DFT results

ScPd (Pm-3m) was studied in RPBE + Boltzmann transport with electron-phonon scattering (remark: the same calculation in r2SCAN missed its lab check; the phonons aren't converged), where its phonon contribution to the electrical resistivity at 295 K equals 10.4 μΩ·cm and its λ_mfp at 295 K, from ρλ/ρ_e-ph equals 7.78 nm. An O vacancy holding one H (charge 0; as H on metal; the missing O was bonded to 3 In; nearest metals In at 1.9 Å, In at 2.1 Å, Ga at 3.2 Å, In at 3.3 Å and In at 3.5 Å) in amorphous indium-gallium oxide (1:1 In:Ga) was studied in HSE06 on r2SCAN geometries (remark: not checked against measurements; a learned potential made the glass; it may ionize in a larger cell; this form is never the stable one in HSE06), where its overall ESR hyperfine broadening from In, Ga and H nuclei (standard deviation σ) equals 857.9 mT, its standard deviation of the full EPR spectrum due to In, Ga and H hyperfine splittings excluding the largest-contributing nucleus equals 16.2 mT and its participation ratio (PR) of the spin density as a fraction of a roughly 180-atom cell equals 0.019. RuH₂ on the Ru/Si-terminated CsCl-type RuSi(110) surface was studied in RPBE//rev-vdW-DF2 (remark: the same calculation in rev-vdW-DF2 missed its lab check), where its energy of formation from Ru(s) and H₂(g) equals 0.84 eV. Within r²SCAN, Se(C) in cubic diamond (carbon) (uncharged) is found to have an on-site force constant of Se along the softest direction of 29.5 eV/Å², an intermediate principal on-site spring constant k_mid of selenium of 45.5 eV/Å² and a maximum principal value of the onsite force-constant tensor Φ_ii of the selenium atom of 45.5 eV/Å². The reaction O-H* + Si(nPr)(OMe)3 → O-Si(nPr)(OMe)2* + MeOH (first ligand exchange) on hydroxylated m-HfO₂(-111), OH_t = 2.3 nm⁻² and OH_br = 2.3 nm⁻² (t = terminal, br = bridging) (1.31 nm² slab cell) was studied in r2SCAN+rVV10, where its Bader partial charge of the reacting hydrogen atom at the transition state equals 0.64 e and its Bader partial charge of the reacting silicon atom at the transition state equals 3.22 e. Within r2SCAN+rVV10, (dimethylamino)trimethylsilane adsorbed on amorphous Al2O3 with 7.2 OH per nm² (1.11 nm² cell) (remark: one patch of a glass that a learned potential made; the slab has a lower form) is found to have a shortest adsorbate–surface N–Al distance (N of the adsorbate, Al of the surface) of 2.11 Å, a maximum relative elongation of the molecule's Si–N bonds on adsorption of 6 % and a net Bader charge of the adsorbed molecule of 0.01 e. the gas-phase reaction SeH(NEt2) → SeH(NHEt) + C2H4 was studied in ωB97M-V//PBE0-D3(BJ) (remark: not checked against measurements), where its single-step enthalpy barrier at 298 K equals 284.0 kJ/mol, its Gibbs free energy of activation at 298 K and 1 bar (one step) equals 281 kJ/mol, its Gibbs free energy of activation at 500 K and 1 bar (one step) equals 279 kJ/mol and its Gibbs free energy of activation at 700 K and 1 bar (one step) equals 276 kJ/mol. Within PBE0-D3(BJ)//ωB97X-D3(BJ), gaseous InH2(NMe2) (name: (dimethylamido)dihydridoindium) (remark: not checked against measurements) is found to have an ionisation energy (vertical) of 7.73 eV, an adiabatic IE of 7.25 eV, an adiabatic EA of 0.47 eV and a vertical detachment energy of the anion of 1.15 eV. Within RPBE//r2SCAN+rVV10, the reaction SiCl2(g) → SiCl2* (addition to dangling bonds; the Si atom bridges the two sites) at the two atoms of one dimer (bare Ge and bare Ge) on otherwise hydrogen-terminated Ge(001) 2x1 surface (2.56 nm² slab cell) (remark: not checked against measurements; one of the step's bonds has already formed) is found to have an energy of adsorption before reaction, with negative values for bound states of -0.44 eV. The (Hᵢ–Hᵢ) defect complex in zincblende SiGe (ordered phase of the alloy, minimum-energy defect configuration at each q) was studied in HSE (remark: not checked against measurements), where its relaxation volume ΔV_rel of the 0 charge state equals 5.1 Å^3, its (dE_f/dε_∥)_min over orientations, (001) biaxial strain, tension positive, q = 0 equals -38 meV/%, its max. slope of formation energy vs. (001) biaxial tensile strain across orientational variants of the defect, charge 0 equals -33 meV/%, its strain derivative of the defect formation energy for uniaxial stress along [110] (tensile strain positive), charge state 0, minimum over defect orientations equals -18 meV/% and its strain derivative of the defect formation energy for uniaxial stress along [110] (tensile strain positive), charge state 0, maximum over defect orientations equals -16 meV/%. Within r²SCAN, the (100) strontium titanate surface (Pm-3m, #221) (cubic perovskite structure, 15.6 Å slab, relaxed in the 1×1 cell, cut between atomic planes 1.95 Å apart, with Sr and O outermost on one side and Ti and O on the other, on the side cut with Sr and O outermost, for the Ti atom 1.90 Å below the outermost atom) (remark: in r2SCAN the structure is unstable, or nearly so, even before it's strained; may depend on the slab's thickness) is found to have an outward relaxation relative to the bulk-terminated position of 0.06 Å, a displacement parallel to the surface from the ideal bulk site of 0.00 Å, a q_Bader of 2.31 e and a minimum Ti-O distance of 1.895 Å. gaseous NiBr (name: nickel monobromide) was studied in B2GP-PLYP-D3(BJ)//ωB97X-D3(BJ) (remark: not checked against measurements; the double hybrid and the other functionals disagree; a ground state's spin is unsure; an electronic state is unsure; not a one-electron transition, so may not be a spectrum's first strong band), where its vertical detachment energy of the anion equals 0.87 eV. Within harmonic transition-state theory on optB88-vdW//rev-vdW-DF2, dissociation of adsorbed SiH₃Cl into SiH₂Cl* and H* on Si-terminated t-WSi₂(112) (tetragonal) (remark: the same calculation in rev-vdW-DF2 missed its lab check on barriers; the saddle is mainly another motion than the bond's breaking) is found to have a lg(k_fwd/s⁻¹) at 200 °C of 8.1, a lg(k_fwd/s⁻¹) at 300 °C of 8.6, a lg(k_fwd/s⁻¹) at 400 °C of 9.0, a log10 of the reverse reaction rate per site in s⁻¹ at unit coverages and 300 °C of -0.7 and a log10 of the reactive sticking probability at 300 °C of -3.2. wurtzite Al₀.₆₇Sc₀.₃₃N containing 12.5 at.% yttrium relative to total cations (zero stress, one Al₂₆Sc₁₆Y₆N₄₈ special quasirandom structure (SQS), single-domain) was studied in GGA-PBEsol (remark: not checked against measurements), where its elastic constant C11 equals 254 GPa, its elastic constant C12 equals 149 GPa, its elastic constant C13 equals 129 GPa, its elastic constant C33 equals 161 GPa and its elastic constant C44 equals 94 GPa. Within HSE, Mn-doped polar orthorhombic ZrO₂ (Pca2₁) with Mn on 3.12% of cation sites and charge-compensating vacancies on 1.56% of O sites (0 GPa, Zr₃₁MnO₆₃ quasirandom supercell, single configuration, single domain, 1-axis on the long axis, 3-axis on the polarization vector as defined from cubic fluorite) (remark: not checked against measurements) is found to have an elastic constant C11 of 338 GPa, an elastic constant C22 of 387 GPa, an elastic constant C33 of 389 GPa, an elastic constant C23 of 128 GPa, an elastic constant C13 of 100 GPa and an elastic constant C12 of 130 GPa. The [011]-oriented step edge on the (100) face of rhodium (Fm-3m, #225) (one atomic layer in height, derived from (5 -1 1) without reconstruction, steps separated by terraces of width 6.7 Å) was studied in LDA on rescaled PBEsol geometries (remark: such dipoles came out smaller than the few measured ones), where its electric dipole moment of one repeat length of step (positive for work function change ΔΦ < 0) equals 0.094 D. Within r2SCAN+rVV10, wurtzite GaN with Zn on 4.17% of the cation sites and O on 4.17% of the anion sites (stress-free, one quasi-random Ga46Zn2N46O2 cell) is found to have a mean Bader charge on Ga atoms of 1.67 e, a mean Bader charge on Zn atoms of 1.13 e, a mean Bader charge on N atoms of -1.66 e and a mean Bader charge on O atoms of -1.34 e. Within transition-state theory on r2SCAN+rVV10, one Cl2 molecule in organosilicate glass (SiCOH) in porous form (methyl:Si = 2:3, cell formula Si₂₇C₁₈O₄₅H₅₄) (single-cell bottleneck, center-to-nearest-atom distance 2.71 Å in the pristine glass, closest approach 2.78 Å between Cl and H) (remark: not checked against measurements; the glass is a bond-switching model; for the intact gas, which may also react with the glass; what the saddle joins is unconfirmed; the barrier is only a lower bound for its path; uncertain by an order of magnitude or more; a real film may be far more permeable) is found to have a log10 permeability coefficient (mol m⁻¹ s⁻¹ Pa⁻¹) for that cell at 200 °C, dilute gas of -12.1 and a log10 permeability coefficient (mol m⁻¹ s⁻¹ Pa⁻¹) for that cell at 400 °C, dilute gas of -12.8. Within ωB97M-V//ωB97X-D3(BJ), the gas-phase dissociative ionization e⁻ + SiCl2(NMe2)2 → SiCl2(NMe2) + NMe2⁺ + 2 e⁻ (remark: not checked against measurements; a ground state's spin is unsure; the ion is taken intact, though it has a lower isomer) is found to have a thermodynamic threshold (T = 0 K) of 13.06 eV. Within r2SCAN+rVV10, the clean Al(111) surface after uptake of 1.2 S atoms/nm² (lateral cell area of 0.83 nm²) is found to have a number of broken back bonds per cell of 0.0. Within r²SCAN, wurtzite ZnO with Mg on 25% of the cation sites (stress-free, one quasi-random Zn36Mg12O48 cell) (remark: the same calculation in r2SCAN+rVV10 missed its lab check) is found to have a basal-plane high-frequency permittivity ε_∞,11, 3 ∥ c of 3.77 and an extraordinary component of the high-frequency dielectric tensor, E ∥ c of 3.84. The recoil ejection of O from the surface of initially bare W(110), then modified (added O: 4.7 per nm²) (kick along the outward normal to the O atom, which has 3 O-W bonds to the surface and lies 0.01 Å below the highest atom, 0.85 nm² cell at 0 K) was studied in r²SCAN, where its mean length of its O-W bonds to the surface (before the kick) equals 2.07 Å, its Bader partial charge on the recoil oxygen atom before it is kicked equals -1.06 e and its pre-recoil average Bader net charge of the tungsten atoms bonded to it equals 0.38 e. Dicarbonyl(cyclopentadienyl)cobalt adsorbed on amorphous Si₃N₄, surface groups: 4.3 NH₂/nm² + 4.3 NH/nm² (lateral cell area: 1.16 nm²) was studied in r2SCAN+rVV10 (remark: one patch of a glass that a learned potential made; the slab has a lower form), where its change in the surface-normal dipole moment per cell on adsorption, positive if its positive end is on the vacuum side equals -0.23 e Å, its zero-point energy correction to the adsorption energy equals 0.02 eV and its entropy of adsorption in the harmonic approximation at 250 °C and 1 bar equals -172 J/(mol K). Within ωB97M-V//ωB97X-D3(BJ), the gas-phase dissociation SnH2(OMe)2⁺ → SnH2(OMe)⁺ + OCH3 (remark: not checked against measurements) is found to have a ΔE of dissociation at 0 K of 1.47 eV. Within PBEsol on r2SCAN+rVV10 geometries, Sm in place of Hf at the 180° domain wall on (010) in polar orthorhombic (Pca21) Hf0.5Zr0.5O2 (with the tetragonal pattern reversed and the polar layers in register, which is locally Pbca, cations ordered in planes that alternate along c, charge -1, defect at (0, 0, 0) of the non-polar parent's cell, one defect per 53 Å² of wall, wall moving with oxygen crossing the cation plane) (remark: not checked against measurements; uncorrected for its images' field, which can attract the wall) is found to have an E_b (wall step through the defect, easier direction) of 0.773 eV, an activation energy for the domain wall to step through the defect (harder direction) of 0.834 eV, an overall energy barrier for the domain wall to pass the defect, easier direction of 0.809 eV and an overall activation energy for the domain wall to cross the defect, harder direction of 0.863 eV. Within HSE06 on r2SCAN geometries, a Zn atom (bonded to 4 O at 1.92 to 2.08 Å) (the lower in coupling of 2 such) in amorphous phase of In-Ga-Zn-O with 5:1:6 cation stoichiometry (undefected host, quenched structure no. 3) (remark: such values missed their lab check; a learned potential made the glass) is found to have a QCC C_Q for Zn-67 of 17.6 MHz. Within r²SCAN, a Zn atom (neighbours O at 1.88, 1.94 and 1.97 Å; nearest metal Zn at 2.95 Å; 2.09 Å from the defect) at an O vacancy (charge +1; the missing O was bonded to 1 In, 1 Ga and 1 Zn; nearest metals In at 1.9 Å, Zn at 2.1 Å, Ga at 2.3 Å, In at 3.0 Å and In at 3.4 Å) in amorphous InGaZnO4 (remark: not checked against measurements; a learned potential made the glass; it may ionize in a larger cell; the isotropic part lacks core polarization; this form is never the stable one in HSE06) is found to have an a_iso(⁶⁷Zn) of 101 MHz, a zinc-67 principal hyperfine parameter A of smallest magnitude of 94.0 MHz, an intermediate-magnitude principal component of the zinc-67 hyperfine interaction of 98.0 MHz and a largest-magnitude principal value of the ⁶⁷Zn hyperfine tensor of 110 MHz. the gas-phase reaction SiBr4 + NH3 → SiBr3(NH2) + HBr was studied in PBE0-D3(BJ) (remark: not checked against measurements; the barrier from the reactants' complex may be much higher), where its enthalpy of activation at 298 K (one step, relative to separated reactants) equals 49.5 kJ/mol and its activation entropy ΔS‡ at 298 K and 1 bar, elementary step, referenced to the isolated reactants equals -141 J/(mol K). Within rev-vdW-DF2, the reaction Si2* → 2 Si* on Si-terminated C54-TiSi2(111) (remark: this method missed its lab check; the saddle has no imaginary mode on a rigid slab; the surface itself rearranges) is found to have an activation energy (E_a) relative to the adsorbed reactant state of 0.56 eV. Sn(Al) in α-aluminum fluoride (R-3c, #167) was studied in HSE (remark: the host's gap may be too narrow; this method missed its lab check), where its E(1+/0) - E_VBM equals 6.51 eV, its E_CBM - E(1+/0) equals 4.03 eV, its E(0/1−) - E_VBM equals 6.76 eV and its E_CBM - E(0/1−) equals 3.78 eV. Within r2SCAN ΔSCF, an O atom (of a hydroxyl; neighbours Ga at 1.89 Å (which has 5 O), Ga at 1.94 Å (3 O); H at 0.970 Å; 0.97 Å from the defect) at interstitial H (charge -1; as a hydroxyl; nearest metals Ga at 2.4 Å, Ga at 2.4 Å, Zn at 2.9 Å, Ga at 2.9 Å and Ga at 3.3 Å) in amorphous Ga-Zn oxide (Ga:Zn = 5:1) (remark: a learned potential made the glass; metals trap two of the electrons, and in HSE06 such forms are almost never as stable as charge +1; without the cell's charged background, about 0.2 eV higher per unit of positive charge) is found to have an O 1s binding energy relative to the average for oxygen in the defect-free film of 1.66 eV. CaPtIn2 (Cmcm) (r2SCAN structure, axes a < c < b) was studied in LAK, where its ballistic conductance per unit area across the (001) plane equals 0.559 ×10¹⁵ S/m², its ballistic conductance per unit area across the (100) plane equals 0.500 ×10¹⁵ S/m², its ballistic conductance per unit area across the (010) plane equals 0.363 ×10¹⁵ S/m², its ballistic conductance per unit area across the (110) plane equals 0.485 ×10¹⁵ S/m², its ballistic conductance per unit area across the (101) plane equals 0.507 ×10¹⁵ S/m² and its ballistic conductance per unit area across the (011) plane equals 0.523 ×10¹⁵ S/m².